compound & symmetry & functional & remark & E$_{form}$ [eV/atom] \\
\hline
MgCu4Sn-type MgYNi$_4$ & - & PBEsol & - & -0.40 \\
Fe2Co5 & Immm & MACE-MPA-0 (machine-learned potential) & - & 0.03 \\
YIrFeB$_2$ & I$\bar{4}$m2, no. 119 & r2SCAN+rVV10 & - & -0.54 \\
Mg$_3$Dy & Fm$\bar{3}$m, no. 225 & PBEsol & not the ground state; doubtful: the run may have ended in a false, metastable or unconverged electronic or spin state & 0.00 \\